[PET-OMat-S+D3(BJ) (machine-learned potential)] InSbSeTe2 (R3m, No. 160), uniaxial strain ∥ [1-100]: -1.5%: energy relative to the unstrained cell = 0.872 meV/atom, uniaxial stress, positive in tension = -0.606 GPa
[WC] TeMoO6 (P4/mmm) (remark: doubtful: it includes the strain energy of another functional's geometry): formation energy = -1.23 eV per atom
[SCAN] WTiC (R3m, No. 160) (remark: doubtful: it includes the strain energy of another functional's geometry): formation energy = -0.39 eV per atom
[DFT-LDA] SbSI (Pnma, No. 62), sheared by +4.5% between the [010] and [100] axes (remark: doubtful: differences from other cells or methods may come from unequal k-meshes, smearings or other settings): electron effective mass = 0.29 electron masses